Simulation summary

r²SCAN gives Sr2Ag3Ga2 in Cmcm, #63 a 400–700 nm absorption cross section per volume of a sphere in water in the small-particle limit of 23 μm²/μm³ and a 700–1350 nm absorption cross section per volume of a sphere in water in the small-particle limit of 6.4 μm²/μm³. r2SCAN+U predicts that Ba2NpRuO6 in Fm-3m, #225 has a 400–700 nm absorption cross section per volume of a sphere in water in the small-particle limit of 2.5 μm²/μm³ and a 700–1350 nm absorption cross section per volume of a sphere in water in the small-particle limit of 13 μm²/μm³. r²SCAN predicts that Sr4Pd5ZnP6 in Immm, #71 has a 400–700 nm absorption cross section per volume of a sphere in water in the small-particle limit of 16 μm²/μm³ and a 700–1350 nm absorption cross section per volume of a sphere in water in the small-particle limit of 8.6 μm²/μm³. r²SCAN gives L12 TiAl3 in Pm-3m a 400–700 nm absorption cross section per volume of a sphere in water in the small-particle limit of 13 μm²/μm³ and a 700–1350 nm absorption cross section per volume of a sphere in water in the small-particle limit of 7.7 μm²/μm³. r²SCAN predicts that MgNi2IrB in P4/mmm has a 400–700 nm absorption cross section per volume of a sphere in water in the small-particle limit of 19 μm²/μm³ and a 700–1350 nm absorption cross section per volume of a sphere in water in the small-particle limit of 3.8 μm²/μm³. r²SCAN predicts that Ba2AgIrO6 in Fm-3m, #225 has a 400–700 nm absorption cross section per volume of a sphere in water in the small-particle limit of 18 μm²/μm³ and a 700–1350 nm absorption cross section per volume of a sphere in water in the small-particle limit of 16 μm²/μm³. r²SCAN predicts that La2GaSn in Amm2, #38 has a 400–700 nm absorption cross section per volume of a sphere in water in the small-particle limit of 14 μm²/μm³ and a 700–1350 nm absorption cross section per volume of a sphere in water in the small-particle limit of 4.7 μm²/μm³. r²SCAN predicts that Ca3Si in Pnma, #62 has a 400–700 nm absorption cross section per volume of a sphere in water in the small-particle limit of 26 μm²/μm³ and a 700–1350 nm absorption cross section per volume of a sphere in water in the small-particle limit of 4.9 μm²/μm³. r²SCAN predicts that CsKBiO3 in C2/c has a 400–700 nm absorption cross section per volume of a sphere in water in the small-particle limit of 2.2 μm²/μm³ and a 700–1350 nm absorption cross section per volume of a sphere in water in the small-particle limit of 2.1 μm²/μm³. r²SCAN gives CrMnRhGe in F-43m, #216 a 400–700 nm absorption cross section per volume of a sphere in water in the small-particle limit of 9.4 μm²/μm³ and a 700–1350 nm absorption cross section per volume of a sphere in water in the small-particle limit of 4.6 μm²/μm³. r²SCAN gives SrNiSn3 in I4mm a 400–700 nm absorption cross section per volume of a sphere in water in the small-particle limit of 15 μm²/μm³ and a 700–1350 nm absorption cross section per volume of a sphere in water in the small-particle limit of 4.7 μm²/μm³. r²SCAN gives Y3CBiN in P-3m1, #164 a 400–700 nm absorption cross section per volume of a sphere in water in the small-particle limit of 23 μm²/μm³ and a 700–1350 nm absorption cross section per volume of a sphere in water in the small-particle limit of 7.3 μm²/μm³.